r²SCAN+U gives F48 Mn23 Sr1 (space group P1) a theoretical band gap of 3.63 eV.